We ran PET-OMat-S (machine-learned potential) on Mo2Ag2Cu (space group I4mm) (at 4 GPa) and found that its volume per atom is 15.1 Å^3/atom.